First-principles data

r²SCAN gives PtSi53 in R3m a formation enthalpy of 0.01 eV atom⁻¹.

r2SCAN+rVV10 gives Pb2SCl2 in P-3m1 a theoretical density of 6.02 g/cm3, an E_compound − E_competing phases of 65 meV atom⁻¹ and a cohesive energy (E_coh) of 3.46 eV atom⁻¹.